Simulation summary

Mo2O6Pb [#225], wavelength: 633, thickness: 10 | DFT-PBEsol | ΔR between polarizations at 633 nm: 0 points | CIELAB a* − b*: 32
AgO [P42/mmc], wavelength: 633, thickness: 200 | DFT-PBEsol | ΔR between polarizations at 633 nm: 16 points
CaPd2Si2 [#139] | DFT-r2SCAN | ΔR between polarizations at 633 nm: 12 points | ratio of the second-largest to the largest principal plasma energy: 0.94 | imaginary part of the interband dielectric function averaged over 800–2500 nm: 31.1 | spectrally averaged (700–1350 nm) volume-normalised absorption of a small nanosphere in water: 5.4 μm² per μm³ | spectrally averaged (400–700 nm) volume-normalised absorption of a small nanosphere in water: 32.4 μm² per μm³
C48CdCs6 [#10], wavelength: 633, thickness: 10 | DFT-PBEsol | ΔR between polarizations at 633 nm: 65 points | CIELAB a* − b*: 37